{"formula": "4H-silicon carbide", "case": "K_C defect, 4H polytype, hexagonal carbon site, q = +1, 2 unpaired spins, without phonon-carrier scattering, defect density 1e20 cm⁻³, orientation-averaged", "xc": "HSE06 (partly with r2SCAN force constants) + T-matrix and Boltzmann transport", "remark": "the same calculation in r2SCAN missed its lab check on dopants that give free carriers; the defect's scattering is probably a little low; leaves out scattering by the defect's spin or reorientation; from a small supercell, whose images affect the defect strongly", "lattice thermal conductivity at 300 K (with only the defect's force-constant change) [W/(m K)]": 200}
{"formula": "C", "sg": "Fd-3m", "case": "interstitial Ni, charge +1, 1 unpaired electron, no free-carrier scattering", "xc": "r2SCAN + T-matrix and Boltzmann transport", "remark": "this method missed its lab check on dopants that give free carriers; leaves out scattering by the defect's spin or reorientation; may not be converged in the phonon mesh; rough, as it's largely extrapolated to long waves; rough, as its electronic state depends on the k-points; rough, as an atom is too loosely held to be harmonic", "lattice thermal conductivity at 300 K (1e21 defects/cm³) [W/(m K)]": 76.6}
{"formula": "β-Si3N4", "sg": "P63/m", "case": "S on N's site, 2c (on the threefold axis) N site, charge -1, no free-carrier scattering, 1e20 defects/cm³", "xc": "HSE06 (partly with r2SCAN force constants) + T-matrix and Boltzmann transport", "remark": "the same calculation in r2SCAN missed its lab check on dopants that give free carriers; the defect's scattering is probably a little low; this method makes the pure crystal's conductivity far too high", "lattice thermal conductivity at 300 K (perpendicular to c) [W/(m K)]": 78.7, "lattice thermal conductivity at 300 K (along c) [W/(m K)]": 148}
{"formula": "α-Al2O3", "sg": "R-3c", "case": "Cr on Al's site, charge -1, 4 unpaired electrons, no free-carrier scattering, averaged over directions", "xc": "r2SCAN + T-matrix and Boltzmann transport", "remark": "this method missed its lab check on dopants that give free carriers; the defect's scattering is probably a little low; leaves out scattering by the defect's spin or reorientation", "lattice thermal conductivity at 300 K (1e17 defects/cm³) [W/(m K)]": 39.5, "lattice thermal conductivity at 300 K (1e18 defects/cm³) [W/(m K)]": 39.3, "lattice thermal conductivity at 300 K (1e19 defects/cm³) [W/(m K)]": 37.8, "lattice thermal conductivity at 300 K (1e20 defects/cm³) [W/(m K)]": 28.8, "lattice thermal conductivity at 300 K (1e21 defects/cm³) [W/(m K)]": 13.4}
{"formula": "zincblende boron nitride", "case": "Cl_N defect, neutral, defect concentration 1 × 10²⁰ cm⁻³", "xc": "r2SCAN + T-matrix and Boltzmann transport", "remark": "this method missed its lab check", "lattice thermal conductivity at 300 K (free paths limited by boundaries to 20 nm) [W/(m K)]": 49.2, "lattice thermal conductivity at 300 K (free paths limited by boundaries to 100 nm) [W/(m K)]": 107, "lattice thermal conductivity at 300 K (free paths limited by boundaries to 1000 nm) [W/(m K)]": 198}
{"formula": "indium gallium zinc oxide (ZnInGaO4)", "sg": "R3m", "case": "Pb_In defect, ordered host, defect charge +1, carrier scattering of phonons omitted, direction-averaged", "xc": "HSE06 (partly with r2SCAN force constants) + T-matrix and Boltzmann transport", "remark": "the same calculation in r2SCAN missed its lab check on dopants that give free carriers; the defect's scattering is probably a little low; the real, disordered material conducts heat much less well", "lattice thermal conductivity at 300 K (1e17 defects/cm³) [W/(m K)]": 24.6, "lattice thermal conductivity at 300 K (1e18 defects/cm³) [W/(m K)]": 24.6, "lattice thermal conductivity at 300 K (1e19 defects/cm³) [W/(m K)]": 24.2, "lattice thermal conductivity at 300 K (1e20 defects/cm³) [W/(m K)]": 21.6, "lattice thermal conductivity at 300 K (1e21 defects/cm³) [W/(m K)]": 14.1}
{"formula": "zinc oxide (ZnO)", "case": "Cr_Zn defect, defect conc. 1E20/cm3, q = +2, 2 unpaired e⁻, directional avg., excl. free-carrier scattering", "xc": "HSE06 (partly with r2SCAN force constants) + T-matrix and Boltzmann transport", "remark": "the same calculation in r2SCAN missed its lab check on dopants that give free carriers; leaves out scattering by the defect's spin or reorientation", "lattice thermal conductivity at 300 K (with only the defect's mass change) [W/(m K)]": 53.4}
{"formula": "aluminum nitride (AlN)", "case": "Ta_Al defect, 1 × 10²⁰ cm⁻³ defects in the +1 charge state, 1 unpaired electron each, excluding scattering by free carriers", "xc": "r2SCAN + T-matrix and Boltzmann transport", "remark": "this method missed its lab check on dopants that give free carriers; the defect's scattering is probably a little low; leaves out scattering by the defect's spin or reorientation; the force constants are rough", "lattice thermal conductivity at 300 K (perpendicular to c) [W/(m K)]": 99.6, "lattice thermal conductivity at 300 K (along c) [W/(m K)]": 107}
{"formula": "indium arsenide (InAs)", "case": "H_As defect, zero net charge, vacancy-interstitial-type complex with hydrogen off-center, concentration 1x10^20 cm^-3", "xc": "r2SCAN + T-matrix and Boltzmann transport", "remark": "this method missed its lab check; the host's gap nearly or wholly closes in this functional", "lattice thermal conductivity at 300 K (with only the defect's mass change) [W/(m K)]": 20.8, "lattice thermal conductivity at 300 K (with only the defect's force-constant change) [W/(m K)]": 9.15}
{"formula": "α-gallium(III) oxide", "case": "N_O defect, q = +5, N relaxed off-site to a vacancy–interstitial-like geometry, no electron–phonon scattering, isotropic average", "xc": "PBEsol (partly with r2SCAN force constants) + T-matrix and Boltzmann transport", "remark": "the same calculation in r2SCAN missed its lab check on dopants that give free carriers; the defect's scattering is probably a little low", "lattice thermal conductivity at 300 K (1e17 defects/cm³) [W/(m K)]": 15.2, "lattice thermal conductivity at 300 K (1e18 defects/cm³) [W/(m K)]": 15.1, "lattice thermal conductivity at 300 K (1e19 defects/cm³) [W/(m K)]": 14.1, "lattice thermal conductivity at 300 K (1e20 defects/cm³) [W/(m K)]": 9.71, "lattice thermal conductivity at 300 K (1e21 defects/cm³) [W/(m K)]": 4.49}
{"formula": "indium phosphide (InP)", "case": "C_i defect, q = +2, n_def = 1 × 10²⁰ cm⁻³, no scattering by free carriers", "xc": "HSE06 (partly with r2SCAN force constants) + T-matrix and Boltzmann transport", "remark": "the same calculation in r2SCAN missed its lab check on dopants that give free carriers; the defect's scattering is probably a little low; from a small supercell, whose images affect the defect strongly", "lattice thermal conductivity at 300 K (with only the defect's force-constant change, as if it had no mass) [W/(m K)]": 17.0}